{"formula": "Hf2NbSn4Ta3Zr2", "sg": "C2, #5", "xc": "GGA-PBEsol", "remark": "doubtful: the cell and its end members may not have kept one structure", "energy of mixing ΔE_mix (reference states: HfZrNb2Sn2 and HfZrTa2Sn2, both in space group I4mm) [meV per atom]": 0.151}